formula; system; theory; remark; log10 of the equilibrium fractional coverage by the intact molecule at 250 °C, ignoring reactions
amorphous HfO2 with 6.7 OH per nm²; "ZrCl4 adsorbed on a full inhibitor layer of butanethiol (bound by BuSH + OH* → C4H9S* + H2O; 3.3 per nm²), 1.19 nm² cell, gas at 10 Pa"; transition-state theory on r2SCAN+rVV10; "not checked against measurements; one patch of a glass that a learned potential made; with estimated vibrations"; -0.2